First-principles data

Compound & Space group & System & Method & Remark & Result \\
\hline
intermetallic ScFeGa$_5$ & P4/mmm, no. 123 & - & PBEsol & without LO-TO splitting & top optical phonon 297 cm⁻¹ \\
barium palladium selenide BaPdSe & Cmcm, no. 63 & - & HSE06 & - & volume 25.6 Å³ per atom \\
LaLuCo2Si2 & Imma & -2.4% uniaxial strain along [100] & r2SCAN & doubtful: two programs disagree under PBEsol & uniaxial stress, positive in tension -5.309 GPa \\
Al$_2$Ge$_2$O$_7$ & C2/m, no. 12 & - & LDA & doubtful: it includes the strain energy of another functional's geometry & energy of formation -2.46 eV per atom \\
Al$_3$AsInSb$_3$ & P3m1, no. 156 & - & LDA & without LO-TO splitting & top optical phonon 353 cm⁻¹ \\
S$_5$Se$_5$Sn$_2$Zr$_3$ & P3m1, no. 156 & - & r2SCAN+rVV10 & - & energy of formation -1.24 eV per atom \\
intermetallic TiNbMoIr & F-43m, no. 216 & - & r2SCAN & - & energy of formation -0.58 eV per atom \\
Al$_2$GaO$_7$P & Cm, no. 8 & - & LDA & - & energy of mixing from Al3PO7 and Ga3PO7 in the R3m structure 2.348 meV/atom \\